compound; space group; system; theory; largest spin moment on one atom [μB]; energy relative to the unstrained cell [meV/atom]; mean in-plane stress, positive in tension [GPa]
TiVO4; Cm; +1.2% biaxial strain in the (010) plane; DFT (PBE); 0.725; 3.057; 3.447